We ran r2SCAN meta-GGA on tetragonal Mg2ScPO2 (I4/mmm) (external pressure of 8 GPa) and found that its density of states within about 0.2 eV of the Fermi level is 0.014 states/eV per atom. We ran AM05 on cubic Ti3Sb and found that its density of states within about 0.2 eV of the Fermi level is 1.683 states/eV per atom. When tetragonal AgIn (P4/mmm) (ε_biax = +3.6% in the (001) plane) is calculated with DFT-LDA, the density of states within about 0.2 eV of the Fermi level is 0.355 states/eV per atom and the mean in-plane stress, positive in tension is 2.845 GPa. We ran r2SCAN+D3(BJ) on hexagonal tin ditelluride (SnTe2) (P63mc) and found that its density of states within about 0.2 eV of the Fermi level is 0.318 states/eV per atom. When trigonal Pb3Si3C2 (P3m1) is calculated with DFT (PBE), the density of states within about 0.2 eV of the Fermi level is 0.398 states/eV per atom. We ran DFT (PBEsol) on HfH2 (I4/mmm) (on the lattice of TiH2) and found that its density of states within about 0.2 eV of the Fermi level is 0.199 states/eV per atom. We ran DFT (PBEsol) on cubic Ge7C (P-43m) (ε_biax = -1.5% in the (001) plane) and found that its density of states within about 0.2 eV of the Fermi level is 0.097 states/eV per atom, its energy relative to the unstrained cell is 4.266 meV/atom and its mean in-plane stress, positive in tension is -2.292 GPa. We ran DFT-LDA on Cd3PBi (Cmme) and found that its density of states within about 0.2 eV of the Fermi level is 0.377 states/eV per atom.